Relaxed structures from a DFT study of interstitial O near the interface of amorphous ZrO2 on amorphous Al2O3

They can include metastable forms and reference structures, such as a clean host or a free molecule. Learned potentials proposed many of the starting structures, and made any amorphous part.

A periodic cell (Al52O159Zr40, charge -1, net moment 1 μB), relaxed in HSE06:
251
Lattice="11 0 0 0 11 0 0 0 23.5601" pbc="T T T"
Al 3.3 7.139 0.092
O 0.723 4.513 0.157
Zr 0.036 6.559 0.191
Zr 4.659 2.243 0.423
Zr 1.103 9.466 0.386
O 9.621 3.094 0.513
O 7.09 7.24 0.546
O 2.293 0.145 0.58
O 3.763 5.42 0.556
Zr 8.136 1.784 0.768
Zr 8.016 8.928 1.037
O 10.071 8.283 1.057
Zr 4.468 9.989 1.058
O 1.66 7.568 1.276
O 4.371 7.771 1.449
O 8.586 10.935 1.363
O 7.424 4.997 1.613
O 0.868 1.964 1.673
O 6.298 9.821 1.752
Zr 5.358 5.806 1.91
O 4.322 1.062 1.987
O 5.003 3.668 2.014
O 10.222 5.854 2.116
Zr 0.004 3.829 2.171
O 0.726 9.837 2.375
O 6.921 1.611 2.467
O 3.297 9.857 2.713
Zr 2.075 0.603 2.763
O 1.599 4.346 3.114
Zr 10.602 8.126 3.068
O 8.476 8.969 3.111
Zr 2.969 7.931 3.292
Zr 8.287 5.369 3.412
O 3.921 6.137 3.388
O 6.649 6.711 3.401
Zr 7.406 10.829 3.436
Zr 5.196 2.371 3.575
O 9.492 3.624 3.572
O 1.213 7.163 3.934
O 9.092 0.757 4.137
O 3.285 1.61 4.1
O 6.965 3.947 4.229
O 9.382 6.988 4.392
O 0.985 0.745 4.467
O 6.053 9.589 4.463
Zr 2.722 4.939 4.623
O 4.452 3.876 4.746
Zr 7.455 7.996 4.89
O 6.571 1.396 4.958
Zr 8.36 2.512 4.996
O 10.856 9 4.988
O 3.465 8.403 5.194
Zr 10.378 10.879 5.53
O 1.823 3.397 5.666
O 7.532 6.026 5.734
O 8.449 9.742 5.659
Zr 2.337 1.413 5.967
Zr 5.886 4.75 6.03
Zr 10.953 7.165 6.038
O 1.657 5.939 6.129
Zr 4.789 9.524 6.177
O 4.167 0.493 6.288
O 9.969 1.931 6.284
O 10.252 5.205 6.285
O 4.22 5.934 6.426
O 7.746 3.509 6.688
O 6.512 8.399 6.673
O 1.26 10.904 6.779
Zr 0.783 4.173 7.229
O 4.929 3.353 7.295
O 1.121 8.112 7.437
Zr 8.553 5.262 7.554
Zr 2.957 6.958 7.59
Zr 7.782 9.825 7.59
O 9.887 10.527 7.596
Zr 5.664 1.502 7.681
O 9.436 7.266 7.693
O 7.723 0.92 7.782
O 1.584 2.367 7.923
O 6.491 5.347 8.007
O 3.759 8.79 7.99
O 5.787 10.413 7.95
Zr 9.537 1.705 8.294
O 10.068 3.771 8.395
Zr 0.706 9.899 8.445
O 1.627 5.502 8.534
O 3.958 1.079 8.845
Zr 5.169 4.396 9.166
O 6.102 2.541 9.399
O 4.047 6.177 9.435
O 10.968 0.799 9.533
O 8.332 9.293 9.452
O 8.616 5.537 9.611
Zr 4.299 10.176 9.619
O 2.154 10.498 9.747
Zr 2.207 1.799 9.797
O 3.257 3.659 9.897
Zr 9.428 7.459 9.889
O 0.037 8.751 10.036
O 8.979 2.315 10.193
O 5.676 8.602 10.192
Zr 2.108 5.344 10.479
O 2.261 7.373 10.602
O 5.854 0.124 10.681
O 0.798 3.738 10.665
Zr 9.661 4.157 10.756
O 10.683 6.151 11.022
Zr 4.381 7.431 11.14
O 5.623 4.283 11.177
Zr 7.231 9.69 11.169
Zr 5.469 2.122 11.289
O 3.62 1.398 11.38
Zr 10.188 0.898 11.488
O 8.248 7.771 11.469
O 3.586 9.274 11.452
Zr 1.473 8.991 11.625
O 1.274 1.457 11.767
O 8.315 0.252 11.948
O 3.384 5.743 12.256
O 10.919 10.14 12.304
O 10.224 2.712 12.376
Al 0.909 3.213 12.409
O 5.859 6.68 12.389
O 9.103 4.906 12.635
Al 5.183 5.028 12.835
Al 2.71 1.157 12.908
O 6.619 1.943 12.896
Al 10.451 6.251 12.867
O 0.923 7.486 13.023
Al 7.412 7.387 13.069
O 6.88 9.146 13.102
O 0.859 4.932 13.173
O 4.678 3.169 13.251
O 2.066 10.393 13.423
Al 8.095 1.134 13.609
O 2.229 2.873 13.556
Al 2.349 6.533 13.646
O 4.204 0.564 13.788
O 9.804 0.647 13.938
O 8.998 7.006 13.914
O 6.623 4.527 14.003
O 3.445 8.011 14.022
Al 0.301 10.617 14.095
Al 8.343 4.34 14.166
Al 5.55 1.555 14.315
Al 3.556 9.939 14.41
O 8.599 2.654 14.529
O 4.537 5.591 14.551
O 6.899 0.357 14.742
Al 6.766 9.556 14.844
Al 1.596 4.052 14.871
O 6.65 7.402 14.896
Al 4.809 7.348 15.042
O 0.889 1.159 15.052
Al 10.242 2.059 15.085
O 2.058 5.778 15.255
O 10.875 3.79 15.419
Al 5.5 4.376 15.385
O 5.047 9.387 15.376
O 10.853 9.592 15.446
Al 8.372 7.26 15.727
O 5.321 2.611 15.751
O 8.509 5.13 15.85
O 8.225 9.157 15.797
O 3.09 10.78 15.953
Al 2.199 1.298 16.222
O 2.428 3.136 16.18
O 10.069 7.005 16.386
O 9.732 1.181 16.543
Al 10.32 5.157 16.577
Al 9.315 10.372 16.555
O 4.248 7.128 16.729
Al 0.081 8.401 16.725
Al 2.404 6.224 16.991
O 5.887 4.86 17.07
Al 4.333 10.204 17.154
O 1.66 7.865 17.37
Al 5.62 2.234 17.486
Al 7.688 4.845 17.501
O 0.815 5.423 17.508
O 7.459 6.939 17.52
O 7.311 2.858 17.631
O 5.391 0.536 17.753
Al 8.588 1.663 17.755
Al 5.674 7.423 17.787
O 10.34 9.638 17.836
O 8.031 10.998 17.783
O 2.515 1.493 17.931
Al 2.559 3.332 17.976
O 5.553 9.144 17.974
O 9.605 4.428 18.095
O 3.232 5.08 18.119
O 2.992 10.016 18.395
O 4.464 3.07 18.624
Al 4.947 4.888 18.653
Al 6.725 10.288 18.72
Al 2.139 8.614 18.899
O 1.158 3.482 19.131
Al 0.183 5.001 19.188
O 9.212 2.034 19.336
O 7.628 5.123 19.287
O 5.355 6.539 19.267
Al 2.687 0.462 19.444
Al 8 6.994 19.394
Al 10.685 10.332 19.425
O 7.561 8.869 19.552
O 0.857 0.587 19.735
O 9.716 6.928 19.669
Al 8.798 3.82 19.75
O 0.7 8.962 19.865
O 1.114 6.205 20.175
O 3.053 7.879 20.178
O 6.676 0.378 20.261
Al 0.973 2.256 20.389
O 2.732 1.965 20.47
O 5.304 4.432 20.465
Al 3.948 3.189 20.603
Al 0.006 7.53 20.619
O 9.438 10.738 20.57
Al 8.243 1.235 20.665
O 10.236 4.226 20.735
O 3.736 10.602 20.753
O 7.772 2.987 20.965
Al 2.692 6.281 21.018
Al 5.749 6.099 21.128
O 7.256 7.027 21.122
Al 7.236 8.768 21.284
Al 5.26 0.261 21.442
O 2.956 4.501 21.367
Al 3.966 8.847 21.391
O 5.044 2.216 21.613
O 5.648 9.368 21.697
Al 6.369 3.464 21.813
O 4.337 6.935 21.924
O 0.45 2.405 22.105
O 0.07 8.046 22.328
Al 9.498 10.619 22.323
O 8.454 1.022 22.45
Al 10.345 3.858 22.549
O 6.443 5.083 22.531
O 8.351 9.296 22.569
O 1.958 6.346 22.676
O 9.417 5.507 22.965
Al 2.494 4.547 23.136
O 3.119 8.921 23.056
O 0.036 10.938 23.075
O 5.073 0.345 23.229
Al 1.268 1.547 23.505
O 6.58 2.723 23.477
O 2.777 2.777 23.463
Al 7.744 5.709 23.536

A periodic cell (Al52O159Zr40, charge -2), relaxed in HSE06:
251
Lattice="11 0 0 0 11 0 0 0 23.5601" pbc="T T T"
Al 7.737 5.74 0
Al 3.287 7.181 0.095
O 0.707 4.559 0.168
Zr 0.022 6.608 0.19
Zr 4.645 2.29 0.425
Zr 1.094 9.516 0.409
O 9.598 3.142 0.542
O 2.28 0.202 0.585
O 3.751 5.461 0.553
O 7.103 7.277 0.563
Zr 8.123 1.826 0.781
Zr 8.024 8.968 1.029
O 10.079 8.332 1.065
Zr 4.482 10.035 1.056
O 1.652 7.606 1.27
O 4.377 7.809 1.44
O 8.589 10.981 1.379
O 7.413 5.023 1.626
O 0.854 2.007 1.691
O 6.309 9.857 1.745
Zr 5.353 5.844 1.915
O 4.343 1.097 1.982
O 4.999 3.697 2.01
O 10.212 5.904 2.124
Zr -0.001 3.877 2.187
O 0.729 9.874 2.392
O 6.941 1.643 2.511
O 3.298 9.902 2.691
Zr 2.077 0.647 2.775
O 1.593 4.395 3.114
Zr 10.619 8.138 3.083
O 8.495 9.005 3.107
Zr 2.981 7.97 3.283
Zr 8.278 5.399 3.432
O 3.926 6.169 3.375
O 6.649 6.749 3.398
Zr 7.448 10.854 3.451
Zr 5.2 2.406 3.581
O 9.501 3.667 3.596
O 1.239 7.177 3.92
O 3.283 1.667 4.083
O 9.113 0.795 4.176
O 6.965 3.963 4.22
O 9.397 7.023 4.399
O 1 0.776 4.483
O 6.101 9.621 4.46
Zr 2.713 4.993 4.633
O 4.447 3.925 4.71
Zr 7.482 8.03 4.883
O 6.573 1.454 5.038
Zr 8.38 2.543 5.023
O 10.894 9.016 5.006
O 3.489 8.443 5.149
Zr 10.419 10.898 5.575
O 1.849 3.429 5.66
O 7.551 6.032 5.69
O 8.494 9.774 5.662
Zr 2.364 1.423 5.984
Zr 5.864 4.777 6.008
O 1.651 5.964 6.147
Zr 10.966 7.205 6.083
O 4.182 0.461 6.186
Zr 4.812 9.525 6.185
O 9.995 1.966 6.336
O 10.243 5.225 6.278
O 4.201 5.964 6.393
O 7.734 3.544 6.683
O 6.569 8.392 6.662
O 1.276 10.915 6.781
O 4.922 3.373 7.235
Zr 0.77 4.182 7.21
Zr 8.525 5.31 7.5
O 1.161 8.126 7.499
Zr 5.752 1.53 7.57
Zr 2.99 6.957 7.645
Zr 7.832 9.832 7.588
O 9.941 10.542 7.636
O 9.472 7.326 7.65
O 7.813 0.932 7.801
O 1.565 2.381 7.893
O 5.86 10.433 7.88
O 6.458 5.392 7.962
O 3.834 8.779 7.985
Zr 9.599 1.704 8.35
O 10.02 3.79 8.416
O 1.547 5.512 8.539
Zr 0.778 9.911 8.513
O 4.072 1.086 8.677
Zr 5.149 4.404 9.132
O 6.225 2.595 9.254
O 3.99 6.195 9.426
O 8.365 9.276 9.448
O 8.59 5.633 9.533
O 0.054 0.815 9.57
O 2.297 10.597 9.587
Zr 2.374 1.754 9.703
Zr 4.408 10.2 9.662
O 3.226 3.673 9.787
Zr 9.496 7.532 9.886
O 0.089 8.831 10.155
O 5.658 8.598 10.348
O 9.092 2.319 10.361
O 6.107 0.123 10.538
Zr 2.084 5.286 10.477
Zr 9.588 4.283 10.632
O 0.61 3.797 10.812
O 2.234 7.274 10.848
O 10.585 6.186 11.048
O 3.955 1.379 11.14
O 5.754 4.237 11.071
Zr 5.814 2.116 11.209
Zr 7.314 9.642 11.197
Zr 4.316 7.416 11.362
O 3.535 9.338 11.418
Zr 10.359 0.898 11.53
O 8.28 7.711 11.454
O 1.647 1.698 11.695
Zr 1.544 8.899 11.958
O 8.576 0.109 12.056
O 3.384 5.38 12.124
O 5.878 6.513 12.38
Al 0.888 3.226 12.527
O 0.114 10.316 12.476
O 9.213 4.624 12.637
Al 3.232 1.907 12.73
Al 5.163 4.8 12.78
O 6.843 1.784 12.858
Al 10.398 6.186 12.888
O 10.528 2.218 13.014
O 4.705 2.974 13.007
Al 7.387 7.272 13.046
O 0.79 7.408 13.125
O 6.942 9.046 13.078
O 0.831 4.977 13.179
O 3.504 7.54 13.436
Al 2.227 6.268 13.505
O 4.133 0.694 13.704
O 2.203 3.033 13.694
Al 8.139 0.919 13.75
O 2.052 9.841 13.798
O 8.944 6.819 13.888
O 6.671 4.392 13.981
Al 5.59 1.635 14.183
Al 8.376 4.177 14.199
Al 0.404 10.5 14.289
O 4.534 5.409 14.488
Al 3.602 10.207 14.45
O 9.591 0.215 14.557
O 8.596 2.494 14.629
O 6.735 0.252 14.733
Al 4.729 7.235 14.8
Al 6.688 9.446 14.8
O 6.616 7.29 14.866
O 4.911 9.143 14.92
Al 1.583 4.065 15.011
O 0.946 1.053 15.101
Al 10.293 1.978 15.079
O 2.068 5.774 15.249
O 10.858 3.79 15.431
Al 5.569 4.348 15.377
O 10.913 9.415 15.538
O 5.352 2.591 15.724
Al 8.313 7.23 15.723
O 8.173 9.092 15.76
O 8.483 5.022 15.879
O 3.327 10.974 16.034
Al 2.207 1.342 16.284
O 2.417 3.146 16.277
Al 9.37 10.427 16.33
O 9.982 6.941 16.432
Al 10.284 5.118 16.59
O 4.195 7.1 16.568
O 9.977 1.323 16.732
Al 10.984 8.323 16.856
Al 2.412 6.254 16.965
O 5.858 4.825 17.08
O 1.616 7.846 17.445
Al 4.248 10.41 17.412
Al 5.643 2.31 17.492
Al 7.656 4.824 17.509
O 0.81 5.415 17.483
O 7.394 6.941 17.471
O 8.009 0.088 17.621
Al 5.608 7.467 17.635
O 7.341 2.894 17.662
O 5.533 9.229 17.749
Al 8.665 1.712 17.752
O 10.236 9.667 17.829
O 5.394 0.641 17.951
O 2.522 1.503 18.011
Al 2.569 3.363 18.043
O 9.62 4.449 18.157
O 3.206 5.139 18.159
O 2.892 10.056 18.481
Al 6.749 10.368 18.614
O 4.442 3.126 18.652
Al 4.924 4.959 18.657
Al 2.06 8.624 18.946
O 1.163 3.518 19.169
Al 0.182 5.016 19.166
O 5.332 6.637 19.182
O 7.599 5.159 19.283
Al 7.912 7.044 19.336
O 9.196 2.067 19.384
Al 10.615 10.387 19.384
Al 2.604 0.513 19.548
O 7.467 8.932 19.473
O 9.625 7.029 19.651
O 0.791 0.636 19.792
Al 8.783 3.861 19.769
O 0.624 9.015 19.875
O 1.051 6.261 20.167
O 3.005 7.929 20.215
O 6.687 0.394 20.282
Al 0.908 2.313 20.429
O 2.678 2.019 20.546
O 5.265 4.524 20.471
Al 3.917 3.243 20.611
Al 10.92 7.576 20.613
O 9.383 10.755 20.563
Al 8.218 1.282 20.685
O 10.23 4.249 20.76
O 3.711 10.653 20.783
O 7.744 3.04 20.982
Al 2.636 6.324 21.017
Al 5.724 6.174 21.13
O 7.207 7.114 21.078
Al 7.212 8.861 21.225
Al 5.258 0.302 21.437
O 2.918 4.553 21.372
Al 3.941 8.89 21.415
O 5.029 2.281 21.61
O 5.621 9.414 21.699
Al 6.347 3.53 21.822
O 4.314 6.988 21.929
O 0.413 2.443 22.149
O 0.02 8.068 22.323
Al 9.486 10.652 22.311
O 8.464 1.072 22.464
O 6.437 5.151 22.53
Al 10.322 3.9 22.574
O 8.317 9.345 22.555
O 1.937 6.394 22.681
O 9.399 5.542 22.973
Al 2.474 4.595 23.146
O 3.104 8.97 23.072
O 0.02 10.957 23.073
O 5.075 0.398 23.223
Al 1.261 1.599 23.526
O 2.759 2.828 23.476
O 6.568 2.773 23.485

A periodic cell (Al52O159Zr40, charge -1, net moment 1 μB), relaxed in HSE06:
251
Lattice="11 0 0 0 11 0 0 0 23.5601" pbc="T T T"
Al 3.295 7.175 0.076
O 0.703 4.555 0.164
Zr 0.027 6.602 0.179
Zr 4.629 2.311 0.432
Zr 1.096 9.51 0.394
O 9.597 3.137 0.538
O 3.751 5.458 0.548
O 2.283 0.2 0.579
O 7.098 7.261 0.568
Zr 8.11 1.848 0.784
Zr 8.035 8.934 1.015
Zr 4.469 10.037 1.016
O 10.079 8.322 1.072
O 1.64 7.608 1.262
O 4.374 7.811 1.423
O 8.548 10.991 1.403
O 7.424 5.017 1.627
O 0.851 1.996 1.691
O 6.297 9.828 1.718
Zr 5.36 5.848 1.908
O 4.341 1.13 1.992
O 4.999 3.72 2.018
O 10.226 5.899 2.134
Zr 10.991 3.865 2.183
O 0.748 9.865 2.39
O 6.96 1.686 2.589
O 3.314 9.918 2.66
Zr 2.064 0.63 2.774
O 1.595 4.369 3.106
Zr 10.667 8.096 3.079
O 8.494 9.005 3.11
Zr 3.015 7.991 3.263
Zr 7.426 10.828 3.342
Zr 8.281 5.408 3.431
O 3.949 6.191 3.38
O 6.667 6.757 3.402
Zr 5.17 2.446 3.606
O 9.487 3.642 3.594
O 1.308 7.122 3.89
O 3.307 1.585 4.146
O 6.965 4.006 4.244
O 8.981 0.725 4.315
O 9.417 7.027 4.406
O 0.946 0.801 4.458
O 6.167 9.719 4.522
Zr 2.664 5.062 4.611
O 4.403 3.968 4.699
Zr 7.492 8.045 4.909
Zr 8.361 2.556 5.049
O 10.977 9.002 4.974
O 3.539 8.53 5.11
O 6.434 1.615 5.216
Zr 10.419 10.853 5.593
O 1.835 3.473 5.663
O 7.544 6.071 5.732
O 8.63 9.569 5.791
Zr 2.283 1.465 5.969
Zr 5.83 4.832 6
Zr 10.919 7.223 6.122
O 1.606 5.996 6.17
O 10.025 2.01 6.322
O 10.201 5.232 6.28
Zr 4.81 9.539 6.261
O 4.101 0.544 6.418
O 4.169 6.02 6.389
O 7.7 3.54 6.718
O 6.527 8.423 6.689
O 1.252 10.916 6.757
O 4.914 3.438 7.227
Zr 0.734 4.214 7.199
Zr 5.872 1.622 7.405
Zr 8.492 5.311 7.536
O 1.157 8.149 7.519
Zr 7.838 9.841 7.628
O 7.878 0.95 7.725
Zr 2.967 6.962 7.674
O 9.499 7.293 7.715
O 9.97 10.571 7.678
O 1.48 2.387 7.893
O 5.888 10.521 7.893
O 6.436 5.423 7.975
O 3.849 8.787 7.994
Zr 9.654 1.715 8.331
O 10.004 3.809 8.43
Zr 0.803 9.925 8.524
O 4.108 1.214 8.592
O 1.531 5.513 8.555
Zr 5.129 4.403 9.122
O 6.211 2.577 9.211
O 3.974 6.198 9.432
O 8.383 9.258 9.461
O 2.367 10.694 9.464
O 0.101 0.836 9.607
O 8.575 5.624 9.572
Zr 2.257 1.806 9.721
Zr 4.444 10.242 9.729
O 3.2 3.665 9.794
Zr 9.534 7.514 9.904
O 0.118 8.851 10.176
O 9.081 2.291 10.345
O 5.648 8.623 10.358
Zr 2.041 5.281 10.501
O 6.153 0.122 10.55
Zr 9.586 4.25 10.625
O 0.624 3.706 10.786
O 2.217 7.263 10.869
O 3.975 1.326 11.001
O 5.78 4.225 11.045
O 10.638 6.138 11.029
Zr 5.852 2.117 11.18
Zr 7.336 9.615 11.216
Zr 4.3 7.406 11.348
O 3.494 9.347 11.38
Zr 10.342 0.871 11.545
O 8.314 7.694 11.467
O 1.678 1.654 11.721
Zr 1.532 8.867 12.018
O 8.574 0.087 12.072
O 3.4 5.371 12.102
O 5.875 6.51 12.355
Al 0.903 3.19 12.531
O 0.115 10.301 12.499
O 9.23 4.602 12.63
Al 3.251 1.876 12.685
O 6.859 1.788 12.847
Al 5.17 4.792 12.751
O 4.705 2.945 12.928
Al 10.402 6.147 12.885
O 10.531 2.196 13.004
O 0.862 4.949 13.123
Al 7.388 7.244 13.051
O 6.952 9.021 13.081
O 0.777 7.372 13.152
O 3.492 7.537 13.412
Al 2.242 6.236 13.499
O 4.159 0.661 13.634
O 2.229 3.006 13.688
Al 8.142 0.92 13.763
O 2.053 9.831 13.825
O 8.943 6.776 13.886
O 6.667 4.382 13.957
Al 5.596 1.62 14.158
Al 8.375 4.178 14.195
Al 0.402 10.501 14.311
Al 3.615 10.206 14.444
O 4.529 5.397 14.459
O 9.59 0.216 14.569
O 8.602 2.496 14.629
O 6.731 0.243 14.719
Al 4.728 7.226 14.787
Al 6.69 9.437 14.798
O 6.615 7.262 14.856
O 4.914 9.127 14.899
Al 1.605 4.037 15.011
O 0.947 1.053 15.111
Al 10.292 1.976 15.098
O 2.071 5.751 15.238
O 10.87 3.788 15.412
Al 5.571 4.35 15.362
O 10.906 9.409 15.546
O 5.349 2.586 15.692
Al 8.309 7.213 15.728
O 8.17 9.078 15.756
O 8.48 5.011 15.875
O 3.363 0 16.013
Al 2.215 1.34 16.287
O 2.435 3.137 16.28
Al 9.364 10.416 16.34
O 9.98 6.93 16.43
Al 10.286 5.11 16.584
O 4.195 7.089 16.551
O 9.981 1.324 16.745
Al 10.978 8.312 16.861
Al 2.409 6.245 16.957
O 5.854 4.814 17.067
O 1.614 7.837 17.439
Al 4.25 10.42 17.411
Al 5.639 2.313 17.472
Al 7.655 4.812 17.506
O 0.813 5.402 17.473
O 7.389 6.937 17.464
O 8.007 0.083 17.611
O 7.337 2.889 17.646
Al 5.604 7.468 17.625
O 5.53 9.232 17.732
Al 8.66 1.708 17.754
O 10.228 9.656 17.835
O 5.399 0.646 17.948
O 2.527 1.497 18.011
Al 2.576 3.359 18.045
O 9.621 4.444 18.153
O 3.207 5.139 18.157
O 2.888 10.054 18.466
O 4.443 3.125 18.645
Al 4.926 4.958 18.65
Al 6.745 10.37 18.609
Al 2.06 8.62 18.938
O 1.167 3.512 19.167
Al 0.186 5.007 19.16
O 5.334 6.636 19.174
O 7.596 5.153 19.278
Al 7.902 7.043 19.332
O 9.18 2.069 19.386
Al 10.613 10.384 19.385
Al 2.603 0.507 19.545
O 7.45 8.934 19.472
O 9.614 7.039 19.651
O 0.791 0.632 19.791
Al 8.784 3.863 19.772
O 0.627 9.014 19.873
O 1.045 6.261 20.158
O 3.009 7.925 20.205
O 6.686 0.397 20.285
Al 0.913 2.308 20.428
O 2.682 2.014 20.547
O 5.266 4.524 20.467
Al 3.918 3.242 20.606
Al 10.915 7.576 20.606
O 9.381 10.76 20.566
Al 8.213 1.287 20.693
O 10.234 4.251 20.754
O 3.718 10.648 20.772
O 7.757 3.049 21.005
Al 2.631 6.321 21.003
Al 5.721 6.173 21.127
O 7.201 7.115 21.079
Al 7.205 8.863 21.224
Al 5.257 0.311 21.437
O 2.917 4.552 21.365
Al 3.944 8.888 21.402
O 5.031 2.287 21.61
O 5.619 9.419 21.722
Al 6.343 3.533 21.821
O 4.313 6.99 21.925
O 0.407 2.436 22.145
O 0.02 8.068 22.321
Al 9.483 10.654 22.309
O 8.454 1.068 22.48
O 6.428 5.152 22.534
Al 10.321 3.897 22.565
O 8.319 9.34 22.558
O 1.936 6.391 22.672
O 9.399 5.537 22.973
Al 2.47 4.596 23.138
O 3.098 8.969 23.06
O 0.009 10.956 23.087
O 5.072 0.421 23.224
Al 1.257 1.597 23.523
O 2.747 2.83 23.474
O 6.561 2.783 23.498
Al 7.738 5.726 23.555
